Computed values

At the DFT (r2SCAN) level, Ge substituting for V in MgCo2V2O8 in C2/m (1 in 4) shows a substitution energy of 3.59 eV. At the DFT (r2SCAN) level, the point defect Co_Hg in wurtzite-stannite HgCu2SiS4 (sublattice concentration 1/4) shows a substitution energy of -0.45 eV. At the hybrid DFT (HSE06) level, the point defect Co_Rh in CsCl-type rhodium aluminide (sublattice concentration 1/16) shows a substitution energy of 1.98 eV. According to MS0, the point defect Bi_Se in cubic beryllium zinc selenide Be3ZnSe4 in P-43m, #215 (sublattice concentration 1/32) (remark: doubtful: it includes the strain energy of another functional's geometry) has a substitution energy of 3.94 eV.